crystal & space group & system & method & result \\
\hline
CsSrH₂F & P4/mmm, no. 123 & 0.5 GPa & BEEF-vdW & calculated smallest direct gap 3.083 eV \\
WTiSi & Pmmn, no. 59 & - & r2SCAN & formation energy -0.48 eV per atom \\